Calculated properties

At the transition-state theory on PBEsol with r²SCAN+rVV10's prefactor level, the Fe monomer at an A step (square microfacet) on Ir(111) (remark: the same calculation in r2SCAN+rVV10 missed its lab check on barriers) shows a single-path rate of terrace migration by hopping at 25 °C of 4.7e+07 s⁻¹, a single-path rate of terrace migration by hopping at 100 °C of 4.3e+08 s⁻¹, a single-path rate of terrace migration by hopping at 250 °C of 5.5e+09 s⁻¹ and a single-path rate of terrace migration by hopping at 400 °C of 2.2e+10 s⁻¹.